r2SCAN with independent particles and HSE06's gap predicts that Mg2WMo2O8 in Cmc21 has an IPA optical dielectric constant of 6.06, an Abbe value of 7.7, a spread in the absorption edge across light polarizations of 0.34 eV, a theoretical maximum solar cell efficiency for a film 500 nm thick of 7.0 % and an α(589 nm) of 0.00 per μm.
r2SCAN gives FeLaPO in P4/nmm, no. 129 a magnetization M of 0.00 μB/atom.
r2SCAN gives Pd3Na8As in P3m1, no. 156 (spin-unpolarized) a density ρ of 2.89 g/cm³, a crystal binding energy relative to isolated atoms of 2.15 eV atom⁻¹ and a total DOS at the Fermi energy of 0.651 per eV per atom.
perturbation theory (r2SCAN) gives BiLiCs2Br6 in P-3m1, no. 164 (temperature: 300, bands: hse06, carriers: holes, doping: 19) an ε∞ (AMSET input) of 3.5.